Calculations on TaWS4 (P-6m2) (-1.5% biaxial strain in the (0001) plane) with PBE+D3(BJ) yield a density of states within about 0.2 eV of the Fermi level of 0.382 states/eV per atom, an energy relative to the unstrained cell of 7.590 meV/atom and a mean in-plane stress, positive in tension of -4.441 GPa.
With rev-vdW-DF2, we obtain for WReS2Se2 (P3m1) a density of states within about 0.2 eV of the Fermi level of 0.498 states/eV per atom.
With LDA (VWN), we obtain for NiCuAl (No. 44) a density of states within about 0.2 eV of the Fermi level of 0.475 states/eV per atom and a mean Fermi velocity of 6.228 10⁵ m/s.
With DFT (LDA), we obtain for PbFe2SnO6 (No. 123) a density of states within about 0.2 eV of the Fermi level of 0.527 states/eV per atom, a spin polarisation near the Fermi level of -21.52 % and a largest spin moment on one atom of 2.010 μB.
With TPSS, we obtain for Hf3ZrN2 (No. 38) a density of states within about 0.2 eV of the Fermi level of 0.424 states/eV per atom.
Calculations on Ga4N2PAs (No. 156) (+1.5% uniaxial strain along [0001]) with DFT-PBE yield a density of states within about 0.2 eV of the Fermi level of 0.087 states/eV per atom, an energy relative to the unstrained cell of 2.160 meV/atom and a uniaxial stress, positive in tension of 2.652 GPa.
With rVV10, we obtain for TiOCl (No. 59) a density of states within about 0.2 eV of the Fermi level of 0.574 states/eV per atom.
With DFT-PBE, we obtain for WCoSi2 (No. 123) a density of states within about 0.2 eV of the Fermi level of 0.745 states/eV per atom.